Computed values

Re₂S₃Se (space group P1̄) by MACE-MPA-0+D3(BJ) (machine-learned potential) → volume 19.0 Å³/atom